crystal, case, method, remark, result
amorphous InGaZnO4 of low density (4.75 g/cm³), "Zn atom (neighbours O at 1.93, 1.95, 2.01 and 2.03 Å; nearest metal Zn at 2.81 Å; 2.49 Å from the defect) at an O vacancy (charge +1; the missing O was bonded to 2 In and 1 Ga; nearest metals In at 1.6 Å, Ga at 1.9 Å, Zn at 2.5 Å, In at 2.8 Å and Ga at 3.0 Å)", DFT (r2SCAN), not checked against measurements; a learned potential made the glass; the isotropic part lacks core polarization; this form is never the stable one in HSE06, isotropic HFCC of ⁶⁷Zn -14.1 MHz; principal value of A(⁶⁷Zn) with the smallest magnitude -11.6 MHz; principal ⁶⁷Zn hyperfine coupling constant of intermediate magnitude -14.0 MHz; zinc-67 principal hyperfine parameter A of largest magnitude -16.7 MHz
dehydrated amorphous SiO₂ surface exposing strained silicon atoms and bearing 1.4 free OH groups per square nanometer, "O atom (bonded to H and S; donating an H bond to O) of intact adsorbed MeSO3H, adsorbate coverage of 0.69 per nm²", PBEsol ΔSCF on r²SCAN+rVV10 geometries, "its lab check passed, but had no case like this; one small patch, and a learned potential made the glass; the surface is metastable, as it has a lower form; at best metastable, as a reacted form is lower", O 1s XPS peak position on a binding-energy scale zeroed at the adsorbate-free surface's vacuum level and calibrated with one measured line 540.27 eV; ΔE_B(O 1s) relative to the substrate line 2.09 eV
NiSi₂, "close-packed B-type step (triangular microfacet) on the (111) surface, fluorite structure, unreconstructed, terrace ending in a whole Si-Ni-Si layer, one layer high, from the vicinal (221) surface with terraces 11.0 Å wide, third lowest-energy edge termination in PBEsol at midway chemical potentials, whose least coordinated atom is Si with 4 neighbours, with 1 more Si atom per period than the crystal and its terraces would have, for the Si atom with 6 neighbours within 2.80 Å", DFT (PBEsol), -, outward displacement from the bulk position normal to the vicinal surface -0.17 Å; mean signed deviation of bond lengths from their bulk values -2.2 %
an O vacancy near the interface of amorphous Al2O3 on β-Ga2O3(-201), "0.8 Å into the β-Ga2O3 from interface 2, at a site bonded to 3 Ga", hybrid DFT (HSE06), one site in one model; includes a wider rearrangement of the stack; this method missed its lab check, "ε(+2/0) − E_VBM(β-Ga₂O₃) 3.19 eV; transition level below conduction band of β-Ga2O3 (+2/0) 1.00 eV; (+2/0) charge transition level above the a-Al₂O₃ VBM 2.49 eV; E_C − E_t (+2/0, a-Al₂O₃) 2.95 eV"